{"compound": "RuCl(CO) adsorbate on RuAl(100), Al-terminated", "method": "rev-vdW-DF2", "intra-adsorbate Ru–Cl bond length [angstrom]": 2.44}